With HSE06 hybrid DFT, we obtain for GdCuGe(11$\bar{2}$0) [P6$_3$/mmc, No. 194] (d$_{slab}$ = 6.3 Å) a net moment of 2.50 μB per atom. Calculations on VMo$_2$O$_8$ [P$\bar{3}$m1, No. 164] with rev-vdW-DF2 yield an energy of formation of -2.18 eV per atom. With MGGAC, we obtain for the (100) surface of InAl4PSb4 [I-4] (4.8 Å film) an electron affinity of 5.25 eV. Calculations on a neutral Ba-on-Sr antisite (Ba$_{\mathrm{Sr}}$) in Ba$_2$SrZn$_2$Ga$_2$ [R$\bar{3}$m, No. 166] (28-atom supercell) with r2SCAN meta-GGA yield a density of states within about 0.4 eV of the Fermi level of 0.796 states/eV per atom. Calculations on NbV$_4$Ru [Amm2, No. 38] with PET-OMAD-S (machine-learned potential) yield a transverse speed of sound in a polycrystal of 2.688 km/s and an elastic Debye temperature of 376.8 K. With HSE06 hybrid DFT, we obtain for PtAg$_3$(100) [I4/mmm, No. 139] (d$_{slab}$ = 8.1 Å) a work function of 4.56 eV. With DFT (PBEsol), we obtain for Al5InN5As [Cm] a mean electron mass of 0.22 electron masses. With vdW-DF3-opt1, we obtain for a (010) surface slab of WSi$_2$C$_3$ (roughly 14 angstroms thick, using the ordered phase's crystallographic axes, outermost carbon atoms replaced by tin) a work function of 4.18 eV. With r²SCAN+D3(BJ)-ATM, we obtain for a neutral O interstitial defect (O$_{\mathrm{i}}$) in TaAs$_2$ [C2/m, No. 12] (36-atom host supercell, As-rich regime) a defect formation energy of -0.91 eV. Calculations on Sn$_4$Hg$_2$SeS$_2$Te$_3$ [Pm, No. 6] with DFT (PBEsol) yield a volume of 29.2 Å³ per atom. With r²SCAN+D3(BJ)-ATM, we obtain for a 2D form of Hf$_3$S$_4$SeTe [Cm, No. 8] (1L) an electron affinity of 4.87 eV. With r²SCAN+SOC, we obtain for BaCaPb4 [Pnma] a volume of 33.8 Å³ per atom. With HSE06 hybrid DFT, we obtain for VNi$_5$(100) [Cmmm, No. 65] (d$_{slab}$ = 3.5 Å) (remark: doubtful: it includes the strain energy of another functional's geometry) a surface energy of 2.48 J/m². With DFT (PBEsol), we obtain for a 2D form of Bi$_2$In$_3$SbTe$_9$ (remark: doubtful) an electron affinity of 4.99 eV. With HSE06 hybrid DFT, we obtain for a neutral Ga-on-P antisite (Ga$_{\mathrm{P}}$) (site 3 of 3) in Ga$_2$Al$_2$NP$_3$ [P1, No. 1] (32-atom simulation cell, with respect to the elemental phases) (remark: doubtful: it includes the strain energy of another functional's geometry) a defect formation energy of 3.31 eV. Calculations on Ni$_6$V$_6$O$_{19}$Cl$_2$ [P1, No. 1] (intermediate pair) with DFT (PBEsol) yield a computed widest gap near the Fermi level of 0.268 eV and a computed gap between filled and empty levels of 0.000 eV. With HSE06 hybrid DFT, we obtain for a (010) surface slab of IrRhAl$_4$ (roughly 7 angstroms thick, using the ordered phase's crystallographic axes, outermost aluminum atoms replaced by cobalt) a density of states within about 0.2 eV of the Fermi level of 0.297 states/eV per atom and a largest spin moment on one atom of 2.126 μB. Calculations on Nb substituting for Mg in Mg2VO4 [Fd-3m] (1 in 8) with r2SCAN meta-GGA yield a substitution energy of 1.15 eV. Calculations on Ni replacing Ir (Ni$_{\mathrm{Ir}}$) in CrIr$_3$ [Pm$\bar{3}$m, No. 221] (4.17% Ni-doped) with PBEsol+DMFT yield a largest lasting moment of a d shell in the paramagnet of 1.040 μB and a largest instantaneous moment of a d shell of 2.265 μB. Calculations on Ca$_6$Zn$_5$Sn [Immm, No. 71] with DFT (PBEsol) yield an elastic Debye temperature of 280.2 K. Calculations on a neutral Mg monovacancy (V$_{\mathrm{Mg}}$) in CaMgP [I4/mmm, No. 139] (30-atom simulation cell, with respect to the elemental phases) with DFT-LDA (remark: doubtful: it includes the strain energy of another functional's geometry) yield a defect formation energy of 0.54 eV. Calculations on Ca$_3$ZnAl$_3$Sn$_2$ [P$\bar{6}$2m, No. 189] with PET-OMat-S (machine-learned potential) yield an energy of formation of -0.41 eV per atom. Calculations on HfFeRhAl [F$\bar{4}$3m, No. 216] with PBEsol+DMFT yield a largest lasting moment of a d shell in the paramagnet of 0.052 μB and a largest instantaneous moment of a d shell of 1.630 μB. Calculations on ordered In0.25Ga0.25Al0.5N [C2/m, #12] with r2SCAN meta-GGA yield a lattice constant a of 10.01 Å, a lattice constant b of 2.998 Å and a lattice constant c of 5.232 Å.